Calculated properties

Compound	Method	Remark	Reaction energy from total electronic energies [eV]	Gibbs free energy change at 200 °C for gaseous reactants and products each at 1 bar [eV]	Gibbs free energy change at 300 °C for gaseous reactants and products each at 1 bar [eV]	Gibbs free energy change at 400 °C for gaseous reactants and products each at 1 bar [eV]
reaction CoCp(CO)2(g) + 1/2 CH3CH2OH(g) → Co(s) + CpH(g) + 1/2 CH3CHO(g) + 2 CO(g)	optB88-vdW//rev-vdW-DF2	this method missed its lab check, putting depositions too far uphill	2.09	0.48	0.18	-0.11